Computed values

| crystal | symmetry | case | functional | quadrupole coupling eQVzz/h of ²⁷Al [MHz] | field-gradient asymmetry η | net spin on the atom (in its Voronoi cell) [electrons] |
|---|---|---|---|---|---|---|
| alpha-Al2O3 | R-3c | Hf on Al's site, charge 0, spin 1/2, about C3 symmetry, nucleus: Al with 6 O at 1.84 to 1.97 Å, 3.62 Å from the atom with the most spin, mean of 3 alike | HSE | 2.40 | 0.61 | 0.001 |